Computed values

crystal  space group  system  theory  remark  result
ZrTiSiGe  Pmmm  +3% uniaxial strain along [001]  PBEsol  -  atomic volume 16.7 Å³/atom
trigonal MoS<sub>3</sub>SeSn  P3m1  -  r2SCAN+D3(BJ)  -  cell parameter a 3.410 angstrom; unit cell dimension c 12.33 angstrom; mass density 5.213 g cm⁻³; mean nearest-neighbor separation 2.520 angstrom
tetragonal tantalum arsenide  I4<sub>1</sub>md  biaxially strained by +0.5% in the (001) plane  MACE-MPA-0 (machine-learned potential)  -  softest optical mode frequency at q = 0 (negative if unstable) 111.0 cm⁻¹
trigonal InN<sub>2</sub>Tl  P3m1  biaxially strained by +2% in the (10-10) plane  PET-MAD-S 1.6 (machine-learned potential)  -  energy relative to the unstrained structure 7.725 meV/atom; average in-plane stress (tensile positive) 3.659 GPa
hexagonal CaCo<sub>2</sub>Zn<sub>9</sub>  P6/mmm  -  PET-OMat-S (machine-learned potential)  doubtful: it relaxed to a cell whose proportions differ from the given one's by over 8%  atomic volume 15.9 Å³/atom
rhombohedral Ni<sub>3</sub>Sb  R-3m  -  PET-OMat-S (machine-learned potential)  -  C<sub>11</sub> 121.1 GPa; C<sub>12</sub> 99.55 GPa; C<sub>13</sub> 133.1 GPa; C<sub>33</sub> 160.8 GPa; C<sub>44</sub> 66.59 GPa
trigonal Hg<sub>8</sub>S<sub>3</sub>Se<sub>3</sub>Te<sub>2</sub>  P3m1  -  PBE+D3  -  enthalpy of formation -0.26 eV atom⁻¹
rhombohedral H<sub>6</sub>TiZn  R-3m  at 20 gigapascals  PBEsol  -  atomic volume 5.1 Å³/atom